DFT results

We ran HSE06 on the O_C-v_C associate in cubic C (No. 227) (charge -2, spin 1, about Cs symmetry, nucleus: C with 4 C at 1.54 to 1.55 Å, 2.43 Å from the atom with the most spin, mean of 2 alike) and found that its ¹³C Fermi contact term a is 15.8 MHz, its ¹³C anisotropic hyperfine parameter b (A∥ = a + 2b) is 1.94 MHz, its spin density integrated over the atom's Voronoi cell is 0.030 electrons, its N_s↑ − N_s↓ in the atom's PAW sphere is 0.005 electrons and its local p-channel spin population (PAW-sphere projection) is 0.018 electrons. When a vacancy of C next to a vacancy of Si in 3C-SiC (F-43m) (3C polytype, charge +1, spin 3/2, about C3v symmetry, nucleus: C with 4 Si at 1.88 to 1.89 Å, 2.92 Å from the atom with the most spin, mean of 3 alike) is calculated with DD-PBE0 on HSE06 geometries (remark: a state with opposed spins is lower; not HSE06's ground state), the ¹³C Fermi contact term a is 5.68 MHz, the ¹³C anisotropic hyperfine parameter b (A∥ = a + 2b) is 1.59 MHz and the spin density integrated over the atom's Voronoi cell is 0.043 electrons.